DFT results

- glassy Fe0.67B0.28C0.05: r2SCAN (remark: a learned potential made the glass) harmonic lattice specific heat CV at 100 K 0.225 J g⁻¹ K⁻¹, harmonic lattice specific heat CV at 150 K 0.335 J g⁻¹ K⁻¹, harmonic lattice specific heat CV at 200 K 0.409 J g⁻¹ K⁻¹, harmonic lattice specific heat CV at 250 K 0.459 J g⁻¹ K⁻¹, harmonic lattice specific heat CV at 300 K 0.494 J g⁻¹ K⁻¹, harmonic lattice specific heat CV at 400 K 0.536 J g⁻¹ K⁻¹
- amorphous Ga29In29Sn29Zn13 oxide: r2SCAN+rVV10 (remark: a learned potential made the glass; this method failed its lab check; its conductivities tend to be low) κAF at 300 K 0.816 W/(m·K), thermal diffusivity (300 K) 0.319 mm²/s